Simulation summary

Ru2Cu [Fm-3m, cubic], constrained to the Al2Cu lattice; DFT (PBEsol); mean distance to the nearest neighbour 2.481 Å; mean distance from the Ru site to its 4 nearest neighbours 2.481 Å